{"compound": "actinium oxide (Ac2O3)", "space_group": "Pbcn, No. 60", "method": "r2SCAN", "shear modulus [GPa]": 40, "Young's modulus [GPa]": 108}
{"compound": "Sr23SnW7MoO48", "space_group": "P-1, No. 2", "method": "r2SCANh", "volume [Å³/atom]": 15}
{"compound": "ScZrCo2Si2", "space_group": "P-62m, No. 189", "method": "r2SCAN", "shear modulus [GPa]": 92, "Young's modulus [GPa]": 226}
{"compound": "AgHfIrS4", "space_group": "Imma", "method": "DD-r2SCANH with spin-orbit coupling", "DD-r2SCANH minimum direct gap minus fundamental gap [eV]": 0.00}